{"formula": "TeClF5", "sg": "P1", "xc": "r²SCAN+rVV10", "DOS effective mass of electrons m_de [m₀]": 1.17, "smallest principal value of the conduction-band effective mass tensor [m₀]": 0.77, "electron effective mass in the heaviest direction [m₀]": 1.84, "vertical energy gap from the conduction band edge to the next band up [eV]": 5.00, "m*_DOS,h [m₀]": 17.23, "hole effective mass in the lightest direction [m₀]": 5.43}
{"formula": "triclinic AsClF4", "sg": "P1, triclinic", "xc": "r²SCAN+rVV10", "DOS effective mass of electrons m_de [m₀]": 1.10, "smallest principal value of the conduction-band effective mass tensor [m₀]": 0.76, "electron effective mass in the heaviest direction [m₀]": 1.62, "vertical energy gap from the conduction band edge to the next band up [eV]": 3.87, "m*_DOS,h [m₀]": 12.04, "hole effective mass in the lightest direction [m₀]": 3.48}